Task: estimate the r2SCAN result for AlGeO3 (C2/m).
Answer: formation energy -2.5 eV/atom

Q: What does r2SCAN give for Ba2HfO4 (I4/mmm)?
A: The formation energy is -3.4 eV/atom.

Q: What does r²SCAN+U give for Mg2Ni3O8 (C2/m)?
A: The formation energy is -1.5 eV/atom.

Q: What does r2SCAN give for SrPd₂Zn₂ (No. 139)?
A: The formation energy is -0.6 eV/atom.